Calculated properties

C6H4BBrO2 (C2/c, No. 15), -2.25% (001) biaxial strain, out-of-plane dimension fixed | r2SCAN | electron band mass 1.56 m₀
NbTaK2O6 (Cm, No. 8), +2% [001] uniaxial strain | WC (remark: doubtful) | electron band mass 0.58 m₀
MoLa6O12 (R-3, No. 148) | PBEsol (remark: doubtful) | electron band mass 4.79 m₀
Cd4Rb3CsO2Se4 (P1, No. 1) | PBEsol | electron band mass 0.20 m₀
C5H5NS3 (P-1, No. 2) | rVV10 | electron band mass 1.05 m₀
Al3Ga5Se7S (P3m1, No. 156) | r2SCAN+D3(BJ) (remark: doubtful) | electron band mass 0.28 m₀
GaAlSe3 (Cmc21), +2.4% biaxial strain in the (010) plane, other dimensions held | r2SCAN+D3(BJ) (remark: doubtful) | electron band mass 0.16 m₀
Al2InP2Sb (Cm, No. 8) | AM05 (remark: doubtful) | electron band mass 0.35 m₀
Cr2CaSrO8 (I-4m2, No. 119) | PBEsol | electron band mass 1.32 m₀
InPS (C2/m, No. 12) | r2SCAN+D3(BJ) | electron band mass 0.26 m₀
BaSiO3 (P2_12_12_1, No. 19), 3 GPa | PBEsol | electron band mass 0.42 m₀
orthorhombic InS (Pnnm, No. 58) | TASK | electron band mass 0.27 m₀; vs experiment: electron mass 0.4 m_e (orthorhombic)
C2H4O2SSe (Pc), at 3 GPa | TM | electron band mass 0.88 m₀
SrAsH (R3m, No. 160), +1.5% (0001) biaxial strain, out-of-plane dimension fixed | PBEsol+D3 | electron band mass 0.36 m₀
ordered GeSe0.5Te0.5 (Pmn2_1, No. 31), ε_biax = -1.2% in the (010) plane | r2SCAN+rVV10 (remark: doubtful: the gap is so narrow that the bands may be inverted) | electron band mass 0.36 m₀
V2MgO5 (Cmcm, No. 63), +1.2% [001] uniaxial strain | PBEsol (remark: doubtful) | electron band mass 2.24 m₀